DFT results

SnPdNb2 in Immm; DFT (r2SCAN); absorption cross section per particle volume (C_abs/V) for a small sphere immersed in water, 400 to 700 nm: 13 μm²/μm³; absorption cross section per particle volume (C_abs/V) for a small sphere immersed in water, 700 to 1350 nm: 5.0 μm²/μm³
NaTl2PbBr5 in Cmc21; r2SCAN+rVV10; energy above the hull (EAH): 40 meV/atom; cohesive energy (E_coh): 2.96 eV per atom; ρ: 5.87 g/cm³; E_form (SOC): -1.076 eV per atom
Hf10Si7 in P-31m; DFT (r2SCAN); interband ε_2 averaged over 800–2500 nm: 35
AgTeO3 in P2_1/c; DFT (r2SCAN); rigidity modulus: 20.1 GPa; Young modulus: 55.1 GPa; Poisson ratio (ν): 0.37; ρ: 6.85 g/cm³; bulk modulus under hydrostatic loading: 67.5 GPa; Ranganathan–Ostoja-Starzewski anisotropy index: 2.2
CrMgP2O7 in P-1; r2SCAN+U shifted to the HSE06 gap; RI at 589 nm (36° from the c axis): 1.64; refractive index at 589 nm in a direction 37° from the b axis: 1.67; n (λ = 589 nm, E at 36° to a): 1.68
Rh7Zr in Fm-3m; DFT (r2SCAN); unscreened Drude ħω_p: 6.88 eV; position of the lowest plasmon resonance: 9.67 eV; quasi-static Q_LSPR (−ε_1/ε_2) at 633 nm: 1.0; solar absorptance of an opaque sample: 23 %; T_vis of a 10 nm film: 16 %; interband ε_2 averaged over 800–2500 nm: 77
Li3NpSe4 in P2/c; DFT (r2SCAN); energy offset ΔE to the next same-spin valence band: 0.03 eV
AgNaBrCl in P-6m2; r2SCAN+rVV10 shifted to the HSE06 gap; direct-transition absorption onset at α = 1 × 10⁴ cm⁻¹: 3.23 eV; calculated energy difference ΔE (absorption onset minus band gap): 0.16 eV; direct-transition absorption onset at α = 10 × 10⁴ cm⁻¹: 4.72 eV; direct optical absorption coefficient α at λ = 589 nm: 0.00 per μm; η_max of an ideal 0.5 μm thick solar cell (direct transitions only): 2.4 %
La6CaSe8 in Fm-3m; r2SCAN+rVV10 (remark: metallic, and in good metals electrons carry most of the heat); bulk-to-shear modulus ratio: 1.93; longitudinal wave velocity: 4.42 km/s; transverse sound velocity: 2.45 km/s; mean acoustic wave velocity: 2.72 km/s; θ_D: 262 K; minimal lattice thermal conductivity (k_min): 0.54 W m-1 K-1
Ga3Pt12Sb in P4/mmm; DFT (r2SCAN); interband ε_2 averaged over 800–2500 nm: 24
AcTlCl in R-3m; r2SCAN+rVV10; formation energy: -1.57 eV per atom
Ba5Te4Se in Immm; r2SCAN+rVV10 shifted to the HSE06 gap; calculated energy difference ΔE (absorption onset minus band gap): 0.35 eV; direct-transition absorption onset at α = 10 × 10⁴ cm⁻¹: 2.90 eV; direct optical absorption coefficient α at λ = 589 nm: 0.00 per μm; η_max of an ideal 0.5 μm thick solar cell (direct transitions only): 7.9 %